{"formula": "GaSc2BP4", "sg": "Pm", "xc": "rev-vdW-DF2", "density of states within about 0.2 eV of the Fermi level [states/eV per atom]": 0.211}
{"formula": "AgPdSn2", "sg": "P4/mmm", "case": "lattice parameters set to AgInSn2 values", "xc": "SCAN+rVV10", "density of states within about 0.2 eV of the Fermi level [states/eV per atom]": 0.445, "mean Fermi velocity [10⁵ m/s]": 7.050}
{"formula": "SrAuSi", "sg": "Pmma", "xc": "GGA-PBEsol", "remark": "doubtful", "density of states within about 0.2 eV of the Fermi level [states/eV per atom]": 0.353}
{"formula": "Si3C", "sg": "Imm2", "case": "-1.5% equibiaxial strain in (001)", "xc": "GGA-PBEsol", "density of states within about 0.2 eV of the Fermi level [states/eV per atom]": 0.220, "energy relative to the unstrained cell [meV/atom]": 4.120, "mean in-plane stress, positive in tension [GPa]": -2.861}